Computed values

| Crystal | Space group | Case | Functional | Remark | Result |
|---|---|---|---|---|---|
| triclinic Ga11NbSe18 | P1 | - | AM05 | doubtful | theoretical largest eigenvalue gap in the neighborhood of the Fermi level 0.711 eV |
| tetragonal Al2Co3Ti | P4/mmm | (110)-oriented surface, 8.2 Å thick film | LDA | doubtful: it includes the strain energy of another functional's geometry | surface energy γ 2.40 J/m² |